Calculated properties

We ran HSE06 on a Si dopant on an Al site neighboring a C dopant on an O site in alpha-Al2O3 (charge +2, spin 1/2, about C1 symmetry, nucleus: Al with 5 O at 1.84 to 1.98 Å and 1 C at 2.09 Å, 2.09 Å from the atom with the most spin) (remark: the isotropic part lacks core polarization) and found that its smallest-magnitude principal component of A(²⁷Al) is 23.3 MHz, its principal ²⁷Al hyperfine coupling of second-largest magnitude is 23.7 MHz and its largest-magnitude principal value of the ²⁷Al hyperfine tensor is 42.1 MHz.
We ran r2SCAN on an O atom (bonded to 2 In and 2 Zn; 3.58 Å from the defect) at an O vacancy (charge +2; the missing O was bonded to 4 In; nearest metals In at 2.4 Å, In at 2.4 Å, In at 2.7 Å, In at 2.9 Å and Zn at 3.6 Å) in amorphous ternary oxide containing indium and zinc in a mole ratio of 2 to 1 (remark: such values missed their lab check; a learned potential made the glass) and found that its electric quadrupole coupling constant C_Q of the O-17 nucleus is 2.01 MHz and its quadrupolar asymmetry parameter ηQ is 0.17.
When Ge interstitial in amorphous SiOCN with an H content of 11% (total cell charge +1, mean over cells of the lowest-energy site) is calculated with r2SCAN (remark: this method missed its lab check; the glass is a bond-switching model), the distance between Ge and the closest atom is 2.08 Å.
We ran r2SCAN on an O atom (bonded to 2 Ga and 1 Zn; 3.32 Å from the defect) at an O vacancy (charge +2; the missing O was bonded to 2 Ga and 2 Zn; nearest metals Zn at 2.1 Å, Ga at 2.5 Å, Zn at 2.5 Å, Ga at 3.3 Å and Ga at 3.3 Å) in amorphous oxide with a metal composition of In:Ga:Zn = 1:3:6 (remark: not checked against measurements; a learned potential made the glass; includes a lasting rearrangement of the glass; without the cell's charged background, about 0.2 eV higher per unit of positive charge; with the core hole its sign may differ) and found that its initial-state ΔBE(O 1s) vs. the O mean in the defect-free film is 0.36 eV and its initial-state O 1s core-level binding energy shift relative to the same atom in the defect-free structure is -0.24 eV.
We ran HISS on a Te dopant on an O site in wurtzite ZnO (No. 186) (overall spin moment 0 μB when the defect charge is +6, 1 μB when it is +5) (remark: the same atoms are lower as another defect; it has rearranged away from the named sites; one charge is never the lowest (negative U); an unsure charge correction; one vibration describes it poorly; such values missed their lab check) and found that its Huang-Rhys parameter for charge state +6, from the relaxed geometry of charge state +5 is 130, its accepting-mode phonon energy ħΩ for charge state +6, along the +6/+5 configuration coordinate is 20 meV and its accepting-mode phonon energy ħΩ for charge state +5, along the +6/+5 configuration coordinate is 20 meV.
When a Ga atom (bonded to 5 O; to 4 O without the defect; 2.54 Å from the defect) at interstitial H (charge -1; as a hydroxyl; nearest metals Ga at 2.5 Å, Ga at 2.5 Å, Ga at 2.6 Å, Ga at 3.0 Å and Ga at 3.1 Å) in amorphous ternary oxide containing gallium and zinc in a mole ratio of 2 to 1 is calculated with HSE06 on r2SCAN geometries (remark: such values missed their lab check; a learned potential made the glass; metals trap two of the electrons; includes a lasting rearrangement of the glass), the ⁷¹Ga quadrupole coupling constant (C_Q) is -7.8 MHz.
When a Mn dopant on a Ga site neighboring an As dopant on a N site in wurtzite GaN (No. 186) (charge +2, spin 1, about C3v symmetry, nucleus: Mn with 3 N at 1.80 to 1.81 Å and 1 As at 2.23 Å, part of the defect and with the most spin) is calculated with DD-PBE0 on HSE06 geometries (remark: not checked against measurements), the e²Qq/h (⁵⁵Mn) is 5.43 MHz.
When the elementary step cyclo[C(CH2O)CHCHCHCH]* → cyclo[C(CHO)CHCHCHCH]* + H* on the Pt(111) surface is calculated with optB88-vdW//rev-vdW-DF2 (remark: not checked against measurements), the energy change of the surface reaction, each species adsorbed on its own is -0.38 eV.
When one impact of a neutral 25 eV He atom on pristine W(100) (incidence ⊥ surface, two top-layer W atoms 1.86 and 1.99 Å off the incident axis, slab T = 0 K, depth from the top host atom (+ below, − above)) is calculated with r2SCAN molecular dynamics (remark: one trajectory, not a mean), the instantaneous depth of the bombarding particle 0.4 fs into the trajectory is -2.97 Å, the instantaneous depth of the bombarding particle 2.3 fs into the trajectory is -2.32 Å, the instantaneous depth of the bombarding particle 4.1 fs into the trajectory is -1.67 Å, the instantaneous depth of the bombarding particle 6 fs into the trajectory is -1.02 Å, the instantaneous depth of the bombarding particle 8 fs into the trajectory is -0.37 Å and the instantaneous depth of the bombarding particle 10 fs into the trajectory is 0.27 Å.
We ran ωB97X-D3(BJ) on the homogeneous gas-phase silylation step CoCl2 + SiHCl3 → Co(SiCl3)Cl + HCl and found that its d(H–Cl) of the new bond in the second product is 1.28 Å and its Mayer bond order of the new H-Cl bond in the second product is 0.99.
We ran rev-vdW-DF2//r2SCAN+rVV10 on the reaction O-H* + Ti(NMe2)4 → O-Ti(NMe2)3* + HNMe2 (first ligand exchange) on hydroxylated hexagonal-phase La2O3 (0001) (OH coverage = 10.0 nm⁻²) (cell cross-section 1.20 nm² parallel to the surface) (remark: not checked against measurements) and found that its binding energy before reaction (negative if bound) is -1.03 eV, its reaction energy with both reactants and products at infinite separation is -1.36 eV, its E(separated products, best site found) − E(separated reactants) is -1.64 eV, its reaction energy ΔE, separated reactants → adsorbed products (before desorption) is -1.54 eV and its E_des of the gaseous product is 0.17 eV.
When an Ir dopant on a Zr site in monoclinic ZrO2 (No. 14) (overall spin moment 1 μB when the defect charge is -2, 0 μB when it is -3) is calculated with HISS (remark: one charge is never the lowest (negative U); such values missed their lab check), the vertical PL energy, conduction band electron captured by the defect at q = -2 is 0.27 eV and the E_abs for electron photoemission to the conduction band from q = -3 (vertical) is 2.33 eV.
When a Zn atom (bonded to 4 O at 1.92 to 2.02 Å) in amorphous ternary oxide containing gallium and zinc in a mole ratio of 1 to 5 (defect-free, melt-quenched sample 3) is calculated with HSE06 on r2SCAN geometries (remark: such values missed their lab check; a learned potential made the glass), the ⁶⁷Zn NQCC (C_Q) is 19.9 MHz.
We ran LDA on a superlattice of alternating (001) layers of anatase TiO2 and GeO2 (alternating layers 1 and 1 cation planes thick, no external stress, I-4m2 structure, ideal anatase setting with a ≤ b) (remark: the same calculation in r2SCAN+rVV10 missed its lab check) and found that its a-axis soft-mode contribution normalized to the a-axis ionic dielectric constant is 0.50 and its soft-mode fraction of the ionic dielectric tensor component ε_ion,bb is 0.50.
We ran RPBE//r2SCAN+rVV10 on the reaction Mg(C5H5)2(g) → MgC5H5* + C5H5* (dissociative adsorption; MgC5H5 goes to the N atom and C5H5 to the In atom) at two bonded surface atoms (bare In and bare N) on clean InN (10-10) facet (cell cross-section 1.61 nm² parallel to the surface) (remark: r2SCAN+rVV10 missed its lab check on barriers; a higher saddle may lie on the way; the saddle covers only a later part of the step; the saddle covers only part of the step; the saddle may be that of another motion) and found that its reverse activation energy from an intermediate is 0.09 eV.
We ran HSE06 on a Ti dopant on an Al site neighboring a S dopant on a N site in wurtzite AlN (charge +1, spin 1/2, about Cs symmetry, nucleus: Ti with 4 N at 1.91 to 2.38 Å and 1 S at 2.36 Å, part of the defect and with the most spin) (remark: transition-metal guests' couplings missed their lab check; the orbital term is left out, and may be large) and found that its dipolar hyperfine constant T for ⁴⁷Ti (A∥ = a_iso + 2T) is 14.6 MHz.
When an Os dopant on a Ti site in tetragonal TiSrO3 (overall spin moment 2 μB when the defect charge is +2, 3 μB when it is +1) is calculated with DD-r2SCAN (remark: depends on the cell's size; may include a distortion of the host itself; such values missed their lab check), the Franck–Condon relaxation energy in charge state +2 after a vertical transition from charge state +1 is 0.87 eV, the Huang-Rhys parameter for charge state +2, from the relaxed geometry of charge state +1 is 15, the accepting-mode phonon energy ħΩ for charge state +2, along the +2/+1 configuration coordinate is 48 meV, the Franck–Condon relaxation energy in charge state +1 after a vertical transition from charge state +2 is 0.91 eV, the Huang-Rhys parameter for charge state +1, from the relaxed geometry of charge state +2 is 16 and the accepting-mode phonon energy ħΩ for charge state +1, along the +2/+1 configuration coordinate is 48 meV.
When a lone Ni atom adsorbed on Ir(111) with both in-plane lattice constants expanded by 1.5% is calculated with PBEsol (remark: the same calculation in r2SCAN+rVV10 missed its lab check on metal adatoms; functionals disagree on its spin), the adsorption energy relative to the free atom (negative = bound) is -4.709 eV.
We ran RPBE//r2SCAN+rVV10 on the reaction HCl(g) → HCl(surface, split or whole) on initially uncovered monoclinic-phase WO3 (001) facet following adsorption of 3.7 HCl per square nanometre (simulation cell with a 1.08 nm² cross-section parallel to the surface) (remark: not checked against measurements) and found that its mean energy change of the reaction on going from zero to this coverage is 0.11 eV and its incremental reaction energy, averaged from 2.8 per nm² up to this coverage is 0.30 eV.
When an O atom (bonded to 3 Ga; 2.72 Å from the defect) at an O vacancy holding two H (charge 0; as two H on metals; the missing O was bonded to 3 Ga; nearest metals Ga at 1.8 Å, Ga at 1.9 Å, Ga at 2.0 Å, Ga at 2.8 Å and Ga at 3.2 Å) in Ga2O3 with an amorphous structure is calculated with HSE06 on r2SCAN geometries (remark: such values missed their lab check; a learned potential made the glass), the electric quadrupole coupling constant C_Q of the O-17 nucleus is 3.18 MHz.
When B in an interstitial position in zinc blende GaP (No. 216) (q = +1, n_def = 1 × 10²⁰ cm⁻³, no scattering by free carriers) is calculated with r2SCAN + T-matrix and Boltzmann transport (remark: this method missed its lab check on dopants that give free carriers; the defect's scattering is probably a little low), the κ_lat(200 K) is 41.0 W/(m K), the κ_lat(400 K) is 23.4 W/(m K) and the κ_lat(600 K) is 17.0 W/(m K).
When the band of the O-H stretch of OH bonded to Hf and In (mixed with the O-H stretch of OH bonded to Hf; one mode per cell) at the reacting site after the step Hf-O-H* + InMe3 → Hf-O-InMe2* + CH4 (earlier: HfCl4 binds at O-H and loses Cl as HCl, then H2O replaces the grafted group's Cl with OH, releasing HCl (three times)) on (101) surface of α-cristobalite SiO2 with 4.9 Q³ silanols/nm² (cell covering 1.6 square nanometres) is calculated with rev-vdW-DF2 (remark: such values missed their lab check in r2SCAN+rVV10; the product may have lower forms), the ν̃_harm is 3727 cm-1.
When Sn on Sb's site in stibnite Sb2S3 (Pnma) (on the 4c site with 5 S neighbours at a mean 2.70 Å) is calculated with r2SCAN+rVV10 with HSE06 band edges (remark: this method missed its lab check on levels), the zero-phonon line (ZPL) for electron capture at q = 0 is 1.26 eV, the lattice relaxation energy for electron capture by the 0 charge state is 0.45 eV, the average phonon energy for electron capture in charge state 0 is 24 meV, the lower-bound Huang-Rhys factor for capture of an electron by the defect with charge 0 is 18.7, the classical CC-diagram barrier to nonradiative electron trapping by a defect of charge 0 is 0.36 eV and the emission bandwidth at 300 K for electron capture by a center of charge 0 is 0.37 eV.
We ran DD-PBE0 on HSE06 geometries on Ag in an interstitial position in monoclinic HfO2 (charge +2, spin 1/2, about Ci symmetry, nucleus: Hf with 7 O at 2.03 to 2.25 Å and 1 Ag at 2.59 Å, 2.59 Å from the atom with the most spin, mean of 2 alike) and found that its Voronoi spin population of the atom is -0.008 electrons.
When the reaction O2* → 2 O* on Ru(0001) precovered with 5.9 CH3 per nm² (1.02 nm² cell) is calculated with RPBE//rev-vdW-DF2 (remark: any barrier to entering the layer is left out), the apparent activation energy relative to the gas-phase reactant is -1.52 eV.
We ran LAK on r2SCAN geometries on an O atom (neighbours Ga at 1.78 Å (which has 4 O), Ga at 1.86 Å (5 O); 2.41 Å from the defect) at an O vacancy (charge +2; the missing O was bonded to 3 Ga; nearest metals Ga at 1.9 Å, Ga at 2.2 Å, Ga at 2.8 Å, Ga at 3.0 Å and Ga at 3.3 Å) in amorphous ternary oxide containing indium and gallium in a mole ratio of 1 to 5 (remark: such values missed their lab check; a learned potential made the glass; includes a lasting rearrangement of the glass) and found that its electric quadrupole coupling constant C_Q of the O-17 nucleus is 3.92 MHz and its quadrupolar asymmetry parameter ηQ is 0.62.
When a BaTiO3-based perovskite alloy with 1 Na on the Ba sublattice and 1 Nb on the Ti sublattice per 8 formula units (one SQS realization, zero-stress geometry, s.g. R3m) is calculated with PBEsol (remark: not checked against measurements), the lowest zone-centre optical mode frequency (40-atom cell, LO–TO splitting neglected) is 92 cm-1 and the highest optic-mode wavenumber at the Brillouin-zone centre (cell of 40 atoms, LO–TO splitting omitted) is 798 cm-1.
We ran binary-encounter-Bethe (BEB) theory on G0W0 levels//ωB97X-D3(BJ) on gaseous InCl2(NEtMe) (name: dichloro(ethylmethylamido)indium) (remark: not checked against measurements) and found that its Maxwellian electron-impact ionization rate coefficient at Te = 2 eV is 5.2e-16 m³/s, its Maxwellian electron-impact ionization rate coefficient at Te = 3 eV is 4.4e-15 m³/s, its Maxwellian electron-impact ionization rate coefficient at Te = 5 eV is 2.9e-14 m³/s and its Maxwellian electron-impact ionization rate coefficient at Te = 10 eV is 1.5e-13 m³/s.
We ran PBEsol on amorphous Ir36Ta54N10 (melt-quenched) (remark: not fully relaxed; a learned potential made the glass) and found that its density (ρ) is 17.9 g/cm3.
We ran DD-r2SCAN on an Al dopant on a Ti site in anatase TiO2 (No. 141) (overall spin moment 2 μB when the defect charge is +1, 1 μB when it is 0) (remark: the same atoms are lower as another defect; the host also self-traps holes; such values missed their lab check) and found that its E_abs for hole photoemission to the valence band from q = +1 (vertical) is 2.24 eV.
When a Zn atom (with a share of the trapped electrons; neighbours O at 1.93, 2.13 and 2.21 Å; nearest metal Ga at 2.39 Å; 1.84 Å from the defect) at an O vacancy (charge 0; the missing O was bonded to 2 Ga and 1 Zn; nearest metals Ga at 1.4 Å, Zn at 1.8 Å, Ga at 2.0 Å, Zn at 3.1 Å and Zn at 3.2 Å) in amorphous ternary oxide containing gallium and zinc in a mole ratio of 1 to 1 is calculated with r2SCAN (remark: not checked against measurements; a learned potential made the glass; with the core hole its sign may differ), the initial-state ΔBE(Zn 1s) vs. the Zn mean in the defect-free film is 0.57 eV and the initial-state Zn 1s core-level binding energy shift relative to the same atom in the defect-free structure is 0.47 eV.
We ran optB88-vdW//rev-vdW-DF2 on the reaction Al(C2H5)3Br* → Al(C2H5)3* + Br* on Al-terminated D023-ZrAl3(110) (remark: the same calculation in rev-vdW-DF2 missed its lab check) and found that its reaction barrier measured from the adsorbed reactant is 0.41 eV.